Computed values

DFT (r2SCAN) run on Ti3ZrGe2 (#42) finished: V/N = 17.2 Å³ per atom
DFT (LDA) run on Sn3S4Se2 (#146) (remark: doubtful: it relaxed to a cell whose proportions differ from the given one's by over 8%) finished: V/N = 22.7 Å³ per atom
DFT (r2SCAN) run on Ru2GdB2 (#70) finished: V/N = 14.4 Å³ per atom
MACE-MPA-0 (machine-learned potential) run on Al2RuNiMn2Ti2 (#115) finished: V/N = 13.4 Å³ per atom
EAM (force field) run on AgCu3Ti4Zr4 (#107) (remark: doubtful: it relaxed to a cell whose proportions differ from the given one's by over 8%) finished: V/N = 17.6 Å³ per atom
r²SCAN+SOC run on TiSrN2 (#129) finished: V/N = 14.5 Å³ per atom
SevenNet-0 (machine-learned potential) run on NaPSe3 (#12) finished: V/N = 29.5 Å³ per atom
DFT (LDA) run on FeMgRbCsH6 (#156) finished: V/N = 14.5 Å³ per atom